Simulation summary

monoclinic Bi₅SbS₂Te₇ (Cm, monoclinic) by MACE-MPA-0+D3(BJ) (machine-learned potential) -> incompressibility 38 GPa
tetragonal GaGe₂Sb (I4̄2d, tetragonal) by r²SCAN -> incompressibility 58 GPa
tetragonal Ni₂Pd₂Pt₄FeMn₁₁ (I4mm, tetragonal) by PET-OMat-S (machine-learned potential) (remark: doubtful: it relaxed to a cell whose proportions differ from the given one's by over 8%) -> incompressibility 129 GPa
monoclinic ZnCd₂SeTe₂ (Cm, monoclinic) by Stillinger-Weber (force field) -> incompressibility 51 GPa
Ti2Ta2AlC3 (P3m1) by HSE06 -> incompressibility 222 GPa
monoclinic Sn₂CdPbSeS₃ (Cm, monoclinic) by GGA-PBEsol -> incompressibility 59 GPa
orthorhombic Ni₂La₂Ca (Cmmm, orthorhombic) by MACE-MPA-0 (machine-learned potential) -> incompressibility 37 GPa
rhombohedral Sn₃Se₄ (R3̄m, rhombohedral) by rVV10 -> incompressibility 39 GPa
Ag7InSn2 (C2/m) by PET-OMat-S (machine-learned potential) -> incompressibility 70 GPa
orthorhombic Ga₃NiMg₂ (Cmcm, orthorhombic) by GGA-PBEsol -> incompressibility 83 GPa
KAg3ZrSe4 (P-43m) by r²SCAN -> incompressibility 31 GPa
Zr2Ge (I4/mcm) by PET-MAD-S 1.6 (machine-learned potential) -> incompressibility 113 GPa
tetragonal SnPb₂SrO (P4/mmm, tetragonal) by SevenNet-l3i5 (machine-learned potential) -> incompressibility 47 GPa
trigonal Pt₅S₄Se₆ (P3m1, trigonal) by rVV10 -> incompressibility 53 GPa
SnGeC8 (Cm) by PET-MAD-S 1.6 (machine-learned potential) -> incompressibility 266 GPa
tetragonal AgZrHf (P4/nmm, tetragonal) by GGA-PBEsol -> incompressibility 109 GPa
hexagonal IrTiSi (P6̄m2, hexagonal) by GGA-PBEsol -> incompressibility 226 GPa
orthorhombic MgSi₂O₅ (Cmcm, orthorhombic) by SevenNet-l3i5+D3(BJ) (machine-learned potential) -> incompressibility 145 GPa
Nb4Co4Si3Ge (P-43m) by r²SCAN -> incompressibility 206 GPa
cubic InPtTa (F4̄3m, cubic) by GGA-PBEsol -> incompressibility 176 GPa
Li2YLuS4 (I-4m2) by optB88-vdW -> incompressibility 59 GPa
rhombohedral Ga₄In₃P₇ (R3m, rhombohedral) by PET-OMAD-S+D3(BJ) (machine-learned potential) -> incompressibility 76 GPa
monoclinic Ga₄Mg₂Ca₃ (C2/m, monoclinic) by GGA-PBEsol -> incompressibility 37 GPa
orthorhombic Mo₂WVSi₈ (Cmm2, orthorhombic) by GGA-PBEsol -> incompressibility 214 GPa
Nb4RuRhAl6 (P-3m1) by r²SCAN -> incompressibility 177 GPa
rhombohedral Al₂Ag₂Co (R3m, rhombohedral) by MACE-MPA-0 (machine-learned potential) -> incompressibility 93 GPa
HfZr2Ru3 (P-3m1) by GGA-PBEsol -> incompressibility 203 GPa
Be6SeS5 (P31m) by rev-vdW-DF2 -> incompressibility 41 GPa
tetragonal Zn₅TiZr₄ (P4/mmm, tetragonal) by PET-OMAD-S (machine-learned potential) -> incompressibility 112 GPa
monoclinic Ta₂Zr₄SiC₄ (C2/m, monoclinic) by GGA-PBEsol -> incompressibility 188 GPa
hexagonal Co₃IrNb₂ (P6₃/mmc, hexagonal) by GGA-PBEsol -> incompressibility 274 GPa
monoclinic Ba₂GeBi₂ (C2/m, monoclinic) by GGA-PBEsol -> incompressibility 32 GPa